Formula  System  Functional  Remark  Shortest silicon-silicon bond from adsorbate to surface [Å]  Si–Cl bond distance in the adsorbate [Å]
SiCl on the Si-terminated tetragonal MoSi2(112) surface at an initial O coverage of 14.5 atoms/nm²  1.24 nm² cell  rev-vdW-DF2  the surface itself rearranges; the layer rearranges into a higher form than its reference, and a lower one may exist; the layer has a lower arrangement that the search missed; may include a further rebuilding of the surface  2.37  2.10